First-principles data

We ran DFT (r2SCAN) on Zn5Ga6Al [C2/m] and found that its unscreened free-electron (Drude) plasma energy is 9.80 eV, its minimum unscreened plasma energy over polarizations is 7.68 eV, its lowest plasmon excitation energy is 13.60 eV, its localized surface plasmon resonance quality factor −ε1/ε2 at 633 nm is 0.64, its solar absorptance of an opaque sample is 17 % and its visible light transmittance of a 10 nm film is 8 %.

When ScNiIrSi3 [I4/mmm] is calculated with DFT (r2SCAN), the unscreened free-electron (Drude) plasma energy is 3.67 eV, the minimum unscreened plasma energy over polarizations is 2.89 eV, the lowest plasmon excitation energy is 19.47 eV, the solar absorptance of an opaque sample is 48 %, the visible light transmittance of a 10 nm film is 26 % and the spectral width of the indefinite-permittivity range is 0.00 eV.

We ran DFT (r2SCAN) on SrYZn2 [P4/mmm] and found that its unscreened free-electron (Drude) plasma energy is 4.08 eV, its minimum unscreened plasma energy over polarizations is 3.83 eV, its lowest plasmon excitation energy is 11.53 eV, its localized surface plasmon resonance quality factor −ε1/ε2 at 633 nm is 0.07, its solar absorptance of an opaque sample is 42 % and its visible light transmittance of a 10 nm film is 31 %.

When Ba₂RhZn₄ [I4/mmm] is calculated with DFT (r2SCAN), the unscreened free-electron (Drude) plasma energy is 2.52 eV, the minimum unscreened plasma energy over polarizations is 2.39 eV, the lowest plasmon excitation energy is 10.15 eV, the solar absorptance of an opaque sample is 57 %, the visible light transmittance of a 10 nm film is 48 % and the spectral width of the indefinite-permittivity range is 0.00 eV.

We ran DFT (r2SCAN) on Zr₈Pd₃Zn [P4/mmm] and found that its unscreened free-electron (Drude) plasma energy is 3.65 eV, its minimum unscreened plasma energy over polarizations is 2.78 eV, its lowest plasmon excitation energy is 13.19 eV, its localized surface plasmon resonance quality factor −ε1/ε2 at 633 nm is 0.15, its solar absorptance of an opaque sample is 39 % and its visible light transmittance of a 10 nm film is 18 %.

When CuAl₄ [I4/m] is calculated with DFT (r2SCAN), the unscreened free-electron (Drude) plasma energy is 9.98 eV, the minimum unscreened plasma energy over polarizations is 9.63 eV, the lowest plasmon excitation energy is 16.05 eV, the localized surface plasmon resonance quality factor −ε1/ε2 at 633 nm is 0.90, the solar absorptance of an opaque sample is 15 % and the visible light transmittance of a 10 nm film is 12 %.

We ran DFT (r2SCAN) on Zr8Al [I4/mmm] and found that its unscreened free-electron (Drude) plasma energy is 3.07 eV, its lowest plasmon excitation energy is 16.21 eV, its localized surface plasmon resonance quality factor −ε1/ε2 at 633 nm is 0.29, its solar absorptance of an opaque sample is 36 %, its visible light transmittance of a 10 nm film is 24 % and its spectral width of the indefinite-permittivity range is 0.00 eV.

We ran DFT (r2SCAN) on Ta₄W₃Cr [P4/mmm] and found that its unscreened free-electron (Drude) plasma energy is 6.72 eV, its minimum unscreened plasma energy over polarizations is 5.79 eV, its lowest plasmon excitation energy is 23.81 eV, its localized surface plasmon resonance quality factor −ε1/ε2 at 633 nm is 0.05, its solar absorptance of an opaque sample is 37 % and its visible light transmittance of a 10 nm film is 26 %.